Calculated properties

compound	case	method	remark	bond length Cl-Sb [Å]	height above the adsorbate-free surface's top heavy atom [Å]
hydroxylated α-cristobalite SiO2(101) (single silanols, 4.9 OH/nm²)	Cl atom (in ClHSSb; bonded to Sb) of the adsorbed product of the step O-SbCl2* + H2S → O-SbCl(SH)* + HCl (earlier: SbCl3 binds at O-H and loses Cl as HCl), coverage 0.61 × 10¹⁴ cm⁻²	r²SCAN+rVV10	the product may have lower forms	2.36	2.5
(0001)-oriented β-Si3N4 with surface concentrations of 6.0 × 10¹⁴ NH2/cm² and 6.0 × 10¹⁴ NH/cm²	Cl atom (in Cl2Sb; bonded to Sb; one of 2 alike) of the adsorbed product of the step N-H* + SbCl3 → N-SbCl2* + HCl, coverage 0.67 × 10¹⁴ cm⁻²	r²SCAN+rVV10	the product may have lower forms	2.41	2.5